* La5Ru2Sn (#140): r2SCAN meta-GGA mean net atomic charge of La from Bader analysis 1.06 e, mean net atomic charge of Ru from Bader analysis -1.72 e, mean net atomic charge of Sn from Bader analysis -1.87 e
* La5Ge3N (#140): r2SCAN meta-GGA formation enthalpy -1.1 eV atom⁻¹